crystal; space group; case; method; remark; result
hexagonal indium mononitride; -; La atom occupying an In lattice site; DD-RSH-CAM; -; "La–N nearest-neighbour bond length for charge 0 2.33 angstrom; off-center distance of the La dopant, charge state 0 0.03 angstrom"
Al7BN8; Cm; La on B's site, an ordered alloy; DD-RSH-CAM; this charge state isn't settled; "La–N nearest-neighbour bond length for charge -2 2.29 angstrom; off-center distance of the La dopant, charge state -2 0.07 angstrom"